Simulation summary

With HSE06 on r2SCAN geometries, we obtain for the recoil ejection of H2O from the surface of rearranged form of amorphous HfO2 with F, then modified (added HF: 1.7 per nm²) (kick along the outward normal to the group H2O as a whole, which has 1 O-Hf bond to the surface and whose O lies 0.58 Å below the highest atom, 1.19 nm² cell at 0 K) (remark: not checked against measurements; a learned potential made the glass) a single-point removal energy of neutral H2O with no geometry optimization of 1.63 eV.